Calculated properties

C2H6* → 2 CH3* on Ru(10-11) by RPBE//rev-vdW-DF2 (remark: not checked against measurements) → surface reaction energy ΔE, each adsorbate in its own cell -0.21 eV
H transfer from adsorbed HCOOH to adsorbed acac, giving Hacac* + HCOO*, on Mo(321), Hacac: acetylacetone (enol), acac: acetylacetonate by rev-vdW-DF2 (remark: not checked against measurements) → surface reaction energy ΔE, each adsorbate in its own cell -0.13 eV